Calculated properties

tetragonal ordered AgIn0.5Al0.5Te2 [I-4] by r2SCAN+rVV10 -> Pugh ratio (K/G) 3.12, longitudinal speed of sound 3.44 km s⁻¹, transverse speed of sound 1.63 km s⁻¹, average sound speed v_avg 1.83 km s⁻¹, Debye characteristic temperature 172 K, κ_min 0.37 W/(m K)
rhombohedral Al3Ca2Sn [R-3m] by DFT-r2SCAN -> heat of formation -0.40 eV per atom
orthorhombic NSn2Ti4 [Pbam] by DFT-r2SCAN -> ħω_p 3.06 eV, root mean square (RMS) electron velocity on the Fermi surface 2.63 ×10⁵ m/s, product of resistivity and mean free path 15.1 ×10⁻¹⁶ Ω m², smallest intraband plasma frequency 1.88 eV, largest principal plasma frequency 4.42 eV, ρ × λ (best axis) 7.81 ×10⁻¹⁶ Ω m²
orthorhombic MoPtRuV [Pmmm] by DFT-r2SCAN -> mean Bader effective charge Q_B of V 1.13 e, mean Bader effective charge Q_B of Mo 0.63 e, mean Bader effective charge Q_B of Ru -0.48 e, mean Bader effective charge Q_B of Pt -1.28 e
monoclinic AlIn2Se6Y [C2/c] by r2SCAN+rVV10 -> shortest Al–Se bond length 2.40 Å, shortest In–Se bond length 2.58 Å, shortest Y–Se bond length 2.83 Å
triclinic CdCl8Co2Cs [P-1] by r2SCAN+U+rVV10 -> heat of formation -1.21 eV per atom
tetragonal Cu4InZn8 [I4/mmm] by DFT-r2SCAN -> CIELAB lightness L* 92, CIELAB a* 1, CIELAB b* 0.00, metric chroma C*_ab 1
tetragonal Fe2MnRh3 [P4/mmm] by DFT-r2SCAN -> R at λ = 450 nm 57 %, R at λ = 550 nm 60 %, R at λ = 633 nm 59 %, R at λ = 650 nm 59 %